Compound & Space group & Theory & Remark & Result \\
\hline
Sr4NTe2 & I4/mmm & r²SCAN+rVV10 & - & ρλ along the worst axis 93.9 ×10⁻¹⁶ Ω m² \\
Y₅In₂O & Pnma & DFT (r2SCAN) & - & formation energy from the elements -1.09 eV atom⁻¹ \\
VW4Al & C2/m & DFT (r2SCAN) & - & average Bader charge of V 0.83 e; average Bader charge of W -0.53 e; average Bader charge of Al 1.27 e \\
ZrPd9Te2 & P4/mmm & DFT (r2SCAN) & - & Fermi-level density of states g(EF) in the presence of SOC 0.59 per eV per atom \\
Ti2Si2AsSe & P4mm & DFT (r2SCAN) & - & formation energy from the elements -0.78 eV atom⁻¹ \\
HfTi₄N₆ & Cmcm & DFT (r2SCAN) & - & average volume per atom 10.0 Å^3/atom \\
CaYPdCu & Amm2 & DFT (r2SCAN) & - & 4d-projected electron count per Y site in the occupied bands 2.0; occupied Y 4d band center relative to the Fermi level -2.03 eV; 4d-projected electron count per Pd site in the occupied bands 9.5; occupied Pd 4d band center relative to the Fermi level -3.37 eV; 3d-projected electron count per Cu site in the occupied bands 9.8; occupied Cu 3d band center relative to the Fermi level -3.04 eV \\
RhCu₂Zn₅ & I4/mmm & DFT (r2SCAN) & - & absorptive part of the interband relative permittivity at 0.5 eV 58; absorptive part of the interband relative permittivity at 0.75 eV 56; absorptive part of the interband relative permittivity at 1 eV 32; absorptive part of the interband relative permittivity at 1.25 eV 22; absorptive part of the interband relative permittivity at 1.5 eV 20; absorptive part of the interband relative permittivity at 2 eV 10 \\
(H₃O)Nd(SO₄)₂ & P2₁/c & r²SCAN+rVV10 & - & mean Bader basin volume V_Bader of Nd 15.6 Å3; mean Bader basin volume V_Bader of H 1.4 Å3; mean Bader basin volume V_Bader of S 3.5 Å3; mean Bader basin volume V_Bader of O 14.7 Å3 \\
C15 NpIr₂ & - & DFT (r2SCAN) & - & elastic stiffness constant C11 304 GPa; elastic stiffness constant C12 164 GPa; elastic stiffness constant C44 109 GPa \\
Y₄Sn₂Ge & C2/m & DFT (r2SCAN) & - & plasma frequency 2.14 eV; Fermi-surface rms average of vF 3.17 ×10⁵ m/s; electrical resistivity times electron MFP 40.1 ×10⁻¹⁶ Ω m²; smallest intraband plasma frequency 1.73 eV; highest plasma frequency ωp in any direction 2.64 eV; ρ × λ (best axis) 30.1 ×10⁻¹⁶ Ω m² \\
MgMn4O8 & Pc & r²SCAN+U & - & hole mass 18° off the bc-plane normal 1.3 mₑ; valence-band hole effective mass at an angle of 18° to c 3.1 mₑ; effective hole mass parallel to b 3.3 mₑ \\
Na₅CuO₂S & P4/mmm & DFT (r2SCAN) & - & Vzz(Cu) -9.46 ×10²¹ V/m²; ηQ(Cu) 0.00; magnitude of e²qQ/h at the Cu site 50.3 MHz; highest-frequency Cu NQR line 25.2 MHz; Vzz(O) 5.17 ×10²¹ V/m²; ηQ(O) 0.00 \\
Mg₄Ir₂InSi & P6̄m2 & DFT (r2SCAN) & - & N(EF) 0.59 per eV per atom \\
ScHfRhCu & F-43m & DFT (r2SCAN) & - & N(EF) 0.64 per eV per atom \\
V₃S & P4₂/nbc & DFT (r2SCAN) & metallic, and in good metals electrons carry most of the heat & bulk/shear modulus ratio 2.13; longitudinal speed of sound 7.52 km/s; transverse sound velocity 4.05 km/s; average elastic wave velocity vm 4.52 km/s; TD 581 K; minimum lattice thermal conductivity 1.6 W/m-K \\